formula; space group; case; theory; remark; result
TiMo2NbTe4Se4; Pm; -; r²SCAN+rVV10; -; "DOS within ~0.4 eV of E_F 0.590 states/eV per atom; ΔE_mix vs. Pmm2 TiMo2NbSe8 and Pmm2 TiMo2NbTe8 3.999 meV per atom"
cubic YB6; Pm-3m; W incorporated on the Y sublattice (WY), 1 out of 4; rev-vdW-DF2; -; DOS within ~0.4 eV of E_F 0.186 states/eV per atom
trigonal WTa4C2N3; P3m1; neutral interstitial C (C_i), 40 atoms/cell; hybrid DFT (HSE06); doubtful: the average over energy may be far from the value at the Fermi level itself, and can even change the other way; DOS within ~0.4 eV of E_F 0.201 states/eV per atom
β-Nb2C; -; B incorporated on the C sublattice (BC) (site 1 of 2), with 8.33% boron; vdW-DF3-opt2; -; DOS within ~0.4 eV of E_F 0.540 states/eV per atom